With r²SCAN, we obtain for orthorhombic BaClO₃V in Pnma, no. 62 an average Ba Bader charge of 1.66 e, an average V Bader charge of 2.27 e, an average O Bader charge of -1.05 e and an average Cl Bader charge of -0.78 e.

With r²SCAN, we obtain for tetragonal AlCa₂Pt₃Si₄ in P4̄m2, no. 115 an average Ca Bader charge of 1.41 e, an average Pt Bader charge of -1.97 e, an average Al Bader charge of 1.83 e and an average Si Bader charge of 0.31 e.

With r²SCAN+rVV10, we obtain for trigonal GeILa in P3̄m1, no. 164 an average La Bader charge of 1.55 e, an average Ge Bader charge of -0.86 e and an average I Bader charge of -0.68 e.

Calculations on monoclinic C₂₀H₁₄S₂ in P2₁/c, no. 14 with r²SCAN+rVV10 yield an average C Bader charge of -0.05 e, an average H Bader charge of 0.06 e and an average S Bader charge of 0.13 e.

With r²SCAN+rVV10, we obtain for triclinic C₇H₆ClNO₂ in P1̄, no. 2 an average C Bader charge of 0.48 e, an average H Bader charge of 0.10 e, an average O Bader charge of -1.19 e, an average N Bader charge of -1.29 e and an average Cl Bader charge of -0.23 e.

Calculations on monoclinic BiTiZr₄ in C2/c, no. 15 with r²SCAN yield an average Zr Bader charge of 0.47 e, an average Ti Bader charge of -0.42 e and an average Bi Bader charge of -1.45 e.

Calculations on monoclinic Cl₆InRb₂Y in P2₁/c, no. 14 with r²SCAN+rVV10 yield an average Rb Bader charge of 0.87 e, an average Y Bader charge of 2.17 e, an average In Bader charge of 0.81 e and an average Cl Bader charge of -0.79 e.

Calculations on orthorhombic CCaGeRu₂ in Cmcm, no. 63 with r²SCAN yield an average Ca Bader charge of 1.44 e, an average Ru Bader charge of -0.17 e, an average Ge Bader charge of -0.16 e and an average C Bader charge of -0.95 e.

Calculations on triclinic calcium hydrogen phosphate in P1, no. 1 with r²SCAN yield an average Ca Bader charge of 1.68 e, an average H Bader charge of 0.66 e, an average P Bader charge of 3.87 e and an average O Bader charge of -1.55 e.

Calculations on orthorhombic CaIr₂La₄ in Ima2, no. 46 with r²SCAN yield an average Ca Bader charge of 1.01 e, an average La Bader charge of 0.86 e and an average Ir Bader charge of -2.22 e.

Calculations on monoclinic Cu₂NiZn in C2/m, no. 12 with r²SCAN yield an average Ni Bader charge of -0.17 e, an average Cu Bader charge of -0.02 e and an average Zn Bader charge of 0.22 e.

Calculations on monoclinic Ni₂Pt₃Ti₄ in C2/m, no. 12 with r²SCAN yield an average Ti Bader charge of 1.40 e, an average Ni Bader charge of -0.52 e and an average Pt Bader charge of -1.52 e.

Calculations on YTaGa in P4/nmm with r²SCAN yield an average Y Bader charge of 1.59 e, an average Ta Bader charge of 0.11 e and an average Ga Bader charge of -1.70 e.

Calculations on Rb3Sc2PaS6 in C2/m with r²SCAN+rVV10 yield an average Rb Bader charge of 0.78 e, an average Sc Bader charge of 1.82 e, an average Pa Bader charge of 2.17 e and an average S Bader charge of -1.36 e.

With r²SCAN, we obtain for orthorhombic lanthanum orthophosphate in Cmcm, no. 63 an average La Bader charge of 2.32 e, an average P Bader charge of 3.87 e and an average O Bader charge of -1.55 e.

With r²SCAN, we obtain for orthorhombic AuBi in Cmcm, no. 63 an average Au Bader charge of -0.58 e and an average Bi Bader charge of 0.58 e.